First-principles data

When the point defect Sc_Si in quartz (silica) (P3₂21) (charge +1, spin 1, about C1 symmetry, nucleus: Si with 4 O at 1.61 to 1.66 Å, 1.66 Å from the atom with the most spin) is calculated with DD-PBE0 on HSE06 geometries (remark: a lower, rearranged state exists; the isotropic part lacks core polarization), the ²⁹Si isotropic hf coupling (A_xx + A_yy + A_zz)/3 is 20.2 MHz and the anisotropic HF interaction constant b for ²⁹Si (defined by A∥ = a + 2b) is 0.53 MHz.

When CH₂CHCCH(a) → CH₂CHCC(a) + H(a) on RhAl(110)-Al/Rh is calculated with optB88-vdW//rev-vdW-DF2 (remark: the same calculation in rev-vdW-DF2 missed its lab check), the intrinsic activation energy of the surface step, from the adsorbed reactant is 1.15 eV and the transition-state energy referenced to the vapor-phase reactant is -1.01 eV.

We ran r2SCAN ΔSCF on r2SCAN+rVV10 geometries on a C atom (in CH3In; bonded to 3 H and In) of reacted InMe3 (split into CH3In (on W) and 2 × CH3 (on W)) on bare W(110) slab (θ = 0.88 nm⁻²) (remark: not checked against measurements; other products may be lower) and found that its initial-state part of the C 1s shift (relative to C bonded to 3 H and In in gaseous InMe3, after adding the adsorbate-free surface's work function) is 1.15 eV.

We ran HISS on F interstitial in amorphous InGaZnO₄ (site occupied as fluoride at defect charge -1, F bound 1.90 Å from Ga and 2.07 Å from Zn, electron chemical potential at the CBM, ½F₂ reference state) (remark: a learned potential made the glass; not checked against measurements; one site in one model) and found that its defect formation energy, q = -1 is -3.47 eV.

We ran LAK on r2SCAN geometries on an O atom (bonded to 3 In and 1 Ga at 1.88 to 2.47 Å) in In-Ga-O in the amorphous phase (In:Ga at. ratio 1:1) (quenched, defect-free, sample ID 3) (remark: such values missed their lab check; a learned potential made the glass) and found that its ¹⁷O NMR quadrupolar coupling parameter C_Q is 3.76 MHz.

We ran GGA-PBEsol on Cu_5 cluster on the clean m-ZrO₂(-111) surface (lowest-energy isomer identified, without surface reaction) (remark: the same calculation in r2SCAN+rVV10 missed its lab check) and found that its binding energy per atom relative to isolated adatoms (positive = bound) is 1.30 eV, its adatom detachment energy (one atom, final state an isolated adatom) is 1.54 eV, its formation energy per atom with respect to bulk metal is 1.33 eV, its cluster binding energy per atom with respect to atoms in vacuum (> 0 if bound) is 2.74 eV and its binding energy relative to separate adsorbed clusters of 3 and 2 atoms (positive if bound) is 1.61 eV.

When gaseous Zn(iPr) (name: isopropylzinc) is calculated with ωB97M-V without VV10//ωB97X-D3(BJ), the dipole moment is 0.63 D.

We ran r2SCAN+rVV10 on rev-vdW-DF2 geometries on an ordered monolayer of the phosphonic acid C6H7O3P (R-PO(OH)2 → RPO3H* + H*, R = phenyl, H* on a surface anion) on bare monoclinic HfO2(001) (2.53 molecules per nm², 2 per cell) (remark: this kind of calculation missed its lab check; such changes were mostly too negative; protons moved, so the layer isn't quite the equation's product; includes a rearrangement of the surface) and found that its surface-dipole contribution to the work function change on coating (vacuum-level step, no band bending) is -2.33 eV.

We ran CCSD(T)//ωB97X-D3(BJ) on gaseous SeOF4 (name: tetrafluorooxoselenium) and found that its EA_adiab is 3.46 eV.

We ran HISS on V_O defect in the interface region of Al₂O₃ on GaN(0001) (0.8 Å into the amorphous Al2O3 from interface 1, the Ga face, (0001), of GaN against Al2O3, total charge 0, reaction: the O vacancy + H2 → 2 H on its cations) (remark: one path at one site in one model; not checked against measurements) and found that its forward activation energy is 1.34 eV, its reverse reaction barrier is 2.37 eV and its ΔE = E_final − E_initial is -1.03 eV.

We ran r2SCAN+rVV10//rev-vdW-DF2 on CH₃C(CH₂)CH₂(a) → CH₃C(CH)CH₂(a) + H(a) on IrAl(110)-Al/Ir (remark: the same calculation in rev-vdW-DF2 missed its lab check) and found that its intrinsic activation energy of the surface step, from the adsorbed reactant is 0.69 eV.

We ran transition-state theory on RPBE//r2SCAN+rVV10 on the reaction H* + H* → H2(g) (recombinative desorption) at neighbouring atoms of two dimers in one row (Si-H and Si-H) on otherwise clean Si₀.₅Ge₀.₅ (001) surface with its 2×1 reconstruction (surface supercell of 2.46 nm²) (remark: r2SCAN+rVV10 missed its lab check on barriers; one random arrangement of the alloy) and found that its log10(k/s⁻¹) at 400 °C is 0.4, its log10(k/s⁻¹) at 600 °C is 3.4, its log10(k/s⁻¹) at 800 °C is 5.2 and its log10(k/s⁻¹) at 1000 °C is 6.5.

We ran r2SCAN+rVV10 on the band of the Si-H stretch of SiH bonded to three Si (2 modes per cell) at the reacting site before the step Cl* + H* → HCl(g) (at two bonded surface atoms (Ge-Cl and Ge-H)) on Si(110) with adsorbed H covering the rest of the surface (simulation cell of 1.3 nm²) and found that its harmonic band position averaged over modes with intensities as weights is 2182 cm-1, its band position with Morse anharmonic correction is 2103 cm-1 and its harmonic band position after H → D exchange is 1569 cm-1.

When the reaction O-H* + HfI4 → O-HfI3* + HI on amorphous Al₂O₃ surface with an OH density of 7.2 nm⁻² (surface cell area 1.11 nm², p = 10 Pa) is calculated with transition-state theory on ωB97M-V//r2SCAN+rVV10 (remark: r2SCAN+rVV10 missed its lab check on sticking probabilities; a higher saddle may lie on the way; a lower path may exist; one patch of a glass that a learned potential made; other bonds change too; the slab has a lower form), the log10 of the reverse rate constant in s⁻¹ at 250 °C is 11.0 and the lg of the reactive collision probability at the surface at 250 °C is 0.0.

We ran PBEsol + Boltzmann transport with electron-phonon scattering on SrTl (Pm-3m) (remark: the same calculation in r2SCAN missed its lab check; the phonons aren't converged) and found that its intrinsic (phonon-limited) resistivity ρ at 295 K is 30.4 uOhm cm and its electron mean free path λ at 295 K, from the ρλ product and the phonon-limited resistivity is 4.49 nm.

We ran RPBE//rev-vdW-DF2 on SiHN(CH₃)₂(a) → SiN(CH₃)₂(a) + H(a) on NiSi(111)-Ni/Si and found that its intrinsic activation energy of the surface step, from the adsorbed reactant is 0.62 eV.